First-principles data

formula & case & method & remark & result \\
\hline
antiparallel bilayer of H-WTe2 on HfS2 in AbC BaB stacking & sites labeled bottom to top, uppercase for anions and lowercase for cations, strained to the same lattice parameter & LDA & not checked against measurements; rough, as the gap is nearly or fully closed & absolute VBM position (referenced to the vacuum above) -5.011 eV; conduction band edge with respect to the vacuum level above the slab -5.130 eV \\
Cl on O's site in amorphous In-Ga-Zn oxide (In:Ga:Zn = 1:3:2) & at an O site originally bonded to Ga at 1.84 Å, Ga at 1.85 Å, Zn at 1.99 Å & HSE & a learned potential made the glass; not checked against measurements; one site in one model & Fermi level, counted upwards from the conduction band minimum, at which the ion takes two electrons and parts into a neutral O vacancy and a distant ion (charge +1) 0.13 eV \\